formula & system & functional & remark & result \\
\hline
amorphous HfO2 with 6.7 OH per nm² & reaction O-H* + Mo(NMe2)4 → O-Mo(NMe2)3* + HNMe2 (Mo(NMe2)4 = tetrakis(dimethylamido)molybdenum), 1.19 nm² cell & rev-vdW-DF2//r2SCAN+rVV10 & not checked against measurements; one patch of a glass that a learned potential made & reaction energy (from the separated reactants to the separated products) -0.79 eV \\
bare TiN(100) surface & tricarbonyl(trimethylenemethane)ruthenium adsorbed on a full inhibitor layer of iodoethane (bound by EtI → C2H5* + I*; 1.7 per nm²), surface cell area 1.78 nm² & transition-state theory on optB88-vdW//r2SCAN+rVV10 & not checked against measurements; its electronic state is in doubt; with estimated vibrations & Arrhenius activation energy of molecular desorption (250 °C) 1.36 eV; log10 of the rate constant of molecular desorption in s⁻¹ (150 °C) 3.1; log10 of the rate constant of molecular desorption in s⁻¹ (250 °C) 6.2; log10 of the rate constant of molecular desorption in s⁻¹ (350 °C) 8.3 \\
clean (110) surface of tungsten & (diisopropylamino)silane adsorbed on a full inhibitor layer of aniline (bound by aniline → C6H6N* + ½ H2; 2.7 per nm²), less one molecule per cell,, surface cell area 1.48 nm² & optB88-vdW//r2SCAN+rVV10 & not checked against measurements & molecular adsorption energy (negative if bound) -3.24 eV \\